Task: estimate the LDA result for neutral Fe_Zr in Al3FeZr3Si2 [P31m] (27 atoms per supercell).
Answer: density of electronic states g(E) within roughly 0.4 eV on either side of the Fermi level 0.623 states/eV per atom, degree of spin polarisation around EF -16.36 %, net spin magnetic moment per cell 3.031 μB and highest spin moment of any atom 2.472 μB

Q: What does r2SCAN give for VTaNb2Ge4Sb4 [I4mm]?
A: The V/N is 18.7 Å3/atom.

Task: estimate the r2SCAN+SOC result for neutral Cd_Zn (next to 1 S and 3 Se) in ZnCd2SSe2 [P3m1] (relative to the pure elements, supercell of 36 atoms) (remark: doubtful: it includes the strain energy of another functional's geometry).
Answer: defect formation energy 0.11 eV

Task: estimate the PET-OMAD-S (machine-learned potential) result for Sn4GeC3 [Cm].
Answer: elastic-constant Debye temperature TD 266.7 K